crystal & symmetry & functional & onset of direct absorption at 1 per μm [eV] & calculated onset above band gap [eV] & onset of direct absorption at 10 per μm [eV] & direct absorption at 589 nm [per μm] & efficiency of an ideal solar cell 0.5 μm thick by direct absorption [%] \\
\hline
calcite-type InBO$_3$ & - & r2SCAN shifted to the HSE06 gap & 5.22 & 0.52 & 6.95 & 0.00 & 0.0 \\
V$_2$CaBa$_2$O$_8$ & R$\bar{3}$m & r2SCAN shifted to the HSE06 gap & 5.55 & 0.15 & 5.70 & 0.00 & 0.0 \\
La$_2$Si$_2$O$_7$ & C2/m & r2SCAN shifted to the HSE06 gap & 6.80 & 0.58 & 6.96 & 0.00 & 0.0 \\
Rb3CaCd2F9 & P-3m1 & r2SCAN shifted to the HSE06 gap & 7.01 & 0.66 & 7.74 & 0.00 & 0.0 \\
Mo$_2$LaRbO$_8$ & P4/nnc & r2SCAN shifted to the HSE06 gap & 5.46 & 0.15 & 5.61 & 0.00 & 0.0 \\
Ag$_2$NaCs$_3$H$_6$ & P$\bar{3}$m1 & r2SCAN shifted to the HSE06 gap & 3.16 & 0.34 & 3.87 & 0.00 & 2.7 \\
MgK$_2$B$_4$N$_4$H$_{20}$ & I4$_1$/a & r2SCAN shifted to the HSE06 gap & 6.61 & 0.29 & 7.44 & 0.00 & 0.0 \\
C6H6CuN2O4 & C2/c & r2SCAN+rVV10 shifted to the HSE06 gap & 3.80 & 0.07 & 3.89 & 0.00 & 0.3 \\
Na$_3$La$_9$O$_{27}$B$_8$ & P$\bar{6}$2m & r2SCAN shifted to the HSE06 gap & 6.12 & 0.43 & 6.60 & 0.00 & 0.0 \\
ZnGdKS$_3$ & Cmcm & r2SCAN+rVV10 shifted to the HSE06 gap & 3.75 & 0.17 & 4.00 & 0.00 & 0.4 \\
Mn$_3$Sb$_2$O$_4$I$_4$ & Cmce & r2SCAN+U+rVV10 shifted to the HSE06 gap & 3.08 & 0.15 & 3.63 & 0.00 & 3.8 \\
SnCa$_2$Br$_6$ & P$\bar{3}$1m & r2SCAN+rVV10 shifted to the HSE06 gap & 3.92 & 0.04 & 4.34 & 0.00 & 0.1 \\
C$_{12}$H$_{11}$BrN$_2$O & P$\bar{1}$ & r2SCAN+rVV10 shifted to the HSE06 gap & 4.09 & 0.06 & 4.13 & 0.00 & 0.0 \\
PbK$_4$O$_4$ & P$\bar{1}$ & r2SCAN shifted to the HSE06 gap & 3.26 & 0.03 & 3.60 & 0.00 & 2.5 \\
AlCuGeS$_4$ & I$\bar{4}$ & r2SCAN shifted to the HSE06 gap & 3.07 & 0.13 & 3.22 & 0.00 & 3.7 \\
MnHg$_2$F$_8$ & C2/m & r2SCAN+U shifted to the HSE06 gap & 3.72 & 0.07 & 4.68 & 0.00 & 0.4 \\
Cu$_2$C$_5$NH$_4$SBr & Pc & r2SCAN shifted to the HSE06 gap & 3.06 & 0.44 & 3.16 & 0.00 & 3.2 \\
AuBa$_2$O$_3$ & Cmcm & r2SCAN shifted to the HSE06 gap & 3.64 & 0.29 & 3.86 & 0.00 & 0.8 \\
ordered CaSe$_{0.75}$S$_{0.25}$ & P2/c & r2SCAN+rVV10 shifted to the HSE06 gap & 3.92 & 0.90 & 4.03 & 0.00 & 0.1 \\
NbLaNaKO$_5$ & P4/nmm & r2SCAN shifted to the HSE06 gap & 5.65 & 0.58 & 5.75 & 0.00 & 0.0 \\
Mo$_4$K$_5$O$_{14}$F & C2/c & r2SCAN shifted to the HSE06 gap & 5.38 & 0.11 & 5.52 & 0.00 & 0.0 \\
KCaAlF6 & Imma & r2SCAN shifted to the HSE06 gap & 9.53 & 0.36 & 10.25 & 0.00 & 0.0 \\
YCe$_2$Na$_3$S$_6$ & C2/m & r2SCAN shifted to the HSE06 gap & 2.95 & 0.06 & 5.43 & 0.00 & 4.6 \\
GaH$_4$Br & P1 & r2SCAN+rVV10 shifted to the HSE06 gap & 4.10 & 0.39 & 4.23 & 0.00 & 0.0 \\
Ca2PtO4 & Cmmm & r2SCAN shifted to the HSE06 gap & 4.10 & 1.00 & 5.15 & 0.00 & 0.6 \\
FeLaBaO$_4$ & Pnma & r2SCAN+U shifted to the HSE06 gap & 3.64 & 0.11 & 4.49 & 0.00 & 0.7 \\
Zr3TiO8 & I-42m & r2SCAN shifted to the HSE06 gap & 5.22 & 0.09 & 5.36 & 0.00 & 0.0 \\
C$_{10}$H$_8$Br$_2$Cl$_2$CuN$_2$ & P2$_1$/c & r2SCAN+rVV10 shifted to the HSE06 gap & 3.44 & 0.01 & 5.17 & 0.00 & 0.5 \\
C$_{10}$H$_4$O$_9$Sr$_2$ & C2/c & r2SCAN+rVV10 shifted to the HSE06 gap & 4.20 & 0.00 & 4.46 & 0.00 & 0.0 \\
SrO$_2$ & P4$_2$/mnm & r2SCAN shifted to the HSE06 gap & 5.88 & 0.63 & 7.72 & 0.00 & 0.0 \\
PbNiSe$_2$O$_6$ & Cmc2$_1$ & r2SCAN+U shifted to the HSE06 gap & 4.86 & 0.04 & 5.12 & 0.00 & 0.0 \\
KAsO$_3$ & P2$_1$2$_1$2$_1$ & r2SCAN shifted to the HSE06 gap & 5.95 & 0.55 & 6.44 & 0.00 & 0.0 \\